Simulation summary

Ba4Co2NbMoO12 (Cmmm)
functional: r²SCAN+U
distance between the nearest molybdenum and oxygen atoms: 1.91 Å
distance between the nearest cobalt and oxygen atoms: 1.93 Å
distance between the nearest niobium and oxygen atoms: 1.97 Å
distance between the nearest barium and oxygen atoms: 2.84 Å

ErCrTeO6 (P-31c, No. 163)
functional: r²SCAN+U shifted to the HSE06 gap
long-wavelength refractive index: 1.94
optical permittivity ε_opt: 3.76
n(589 nm): 1.97
birefringence in the long-wavelength limit: 0.088
double refraction for 589 nm light: 0.097
Abbe number (νd): 41

GdMnTeO6 (C2/c, No. 15)
functional: r²SCAN+U shifted to the HSE06 gap
n (λ = 589 nm, E at 29° to c): 1.91
principal refractive index at 589 nm (31° from a): 2.01
real part of the refractive index for E ∥ b at 589 nm: 2.09

beryllium bromide (Ibam, No. 72)
functional: r²SCAN+rVV10
Vzz(Be): 0.00 ×10²¹ V/m²
Vzz(Br): -22.7 ×10²¹ V/m²
(Vxx − Vyy)/Vzz at the Br site: 0.13
modulus of the bromine nuclear quadrupole coupling e²Qq/h: 170 MHz
frequency of the uppermost Br NQR line: 85.0 MHz

Hf2TaRh5 (Pbam, No. 55)
functional: DFT (r2SCAN)
modulus of the tantalum nuclear quadrupole coupling e²Qq/h: 1141 MHz
frequency of the uppermost Ta NQR line: 240 MHz

La2Ir4ZnSn3 (P-4m2, No. 115)
functional: DFT (r2SCAN)
L* value: 77
a* (CIELAB colour): 1
yellowness (b*): 1
CIE 1976 a,b chroma: 1

MgMoTeO6 (P21212)
functional: r²SCAN+rVV10
mean net atomic charge of Mg from Bader analysis: 1.77 e
mean net atomic charge of Mo from Bader analysis: 2.72 e
mean net atomic charge of Te from Bader analysis: 2.48 e
mean net atomic charge of O from Bader analysis: -1.16 e

C16H13BN2 (P21, No. 4)
functional: r²SCAN+rVV10
distance between the nearest hydrogen and nitrogen atoms: 1.01 Å
distance between the nearest carbon and hydrogen atoms: 1.08 Å
NN C–C separation: 1.37 Å
distance between the nearest boron and nitrogen atoms: 1.42 Å

PdAu4Zn (C2/m)
functional: DFT (r2SCAN)
remark: metallic, and in good metals electrons carry most of the heat
Pugh ratio (K/G): 5.22
longitudinal elastic wave velocity (vl): 3.48 km/s
S-wave velocity VS: 1.36 km/s
Debye sound velocity vD: 1.54 km/s
Debye temperature TD: 180 K
minimum lattice contribution to the thermal conductivity: 0.53 W/(m K)

ScTi4Ni5 (P4/mmm, No. 123)
functional: DFT (r2SCAN)
remark: metallic, and in good metals electrons carry most of the heat
Pugh ratio (K/G): 3.12
longitudinal elastic wave velocity (vl): 5.83 km/s
S-wave velocity VS: 2.76 km/s
Debye sound velocity vD: 3.11 km/s
Debye temperature TD: 385 K
minimum lattice contribution to the thermal conductivity: 1.1 W/(m K)

Mn4AuGeN2 (P-6m2)
functional: DFT (r2SCAN)
average QTAIM atomic volume of Mn: 10.0 Å3
average QTAIM atomic volume of Au: 21.0 Å3
average QTAIM atomic volume of Ge: 18.6 Å3
average QTAIM atomic volume of N: 10.8 Å3

Ba2AgZn3Sb4 (P-4m2, No. 115)
functional: r²SCAN+rVV10
average volume per atom: 26 Å^3/atom

V6IrPt (Pm-3, No. 200)
functional: DFT (r2SCAN)
shear modulus: 121 GPa
Young modulus: 311 GPa
Poisson coefficient: 0.29
ρ: 10.6 g/cc
bulk modulus B: 246 GPa
AU: 0.24

Pt5Sn (C2/m)
functional: DFT (r2SCAN)
ΔHf: -0.2 eV per atom

NbPdTe5 (Pnma)
functional: r²SCAN+rVV10
elastic constant C44: 7.3 GPa
elastic constant C55: 5.5 GPa
elastic constant C66: 35.9 GPa

Na3BiSc2Te6 (C2/m, No. 12)
functional: r²SCAN+rVV10
ΔE_hull: 9 meV atom⁻¹
cohesive energy per atom: 3.60 eV per atom
ρ: 5.26 g/cc
heat of formation with spin-orbit effects included: -1.117 eV per atom